First-principles data

amorphous SiO₂ surface at a coverage of 4.1 OH per nm², S atom (in a molecule with no bond to the surface; bonded to H and C; accepting an H bond from O) of intact adsorbed EtSH, adsorbed at a surface density of 0.69 × 10¹⁴ per cm²; PBEsol ΔSCF on r2SCAN+rVV10 geometries (remark: its lab check passed, but had no case like this; one small patch, and a learned potential made the glass; the surface is metastable, as it has a lower form); S 2p3/2 XPS peak position on a binding-energy scale zeroed at the adsorbate-free surface's vacuum level and calibrated with one measured line: 169.09 eV
bare Co(0001), S atom (in C2H5S; bonded to C, and to 3 Co of the surface) of the adsorbed product of the step EtSH → SEt* + H* (EtSH dissociates at a bond to H), coverage 1.19 per nm²; r2SCAN ΔSCF on r2SCAN+rVV10 geometries (remark: its lab check passed, but had no case like this; the product may have lower forms); S 2p3/2 binding energy (referenced to the Fermi level, calibrated to one measured line): 162.11 eV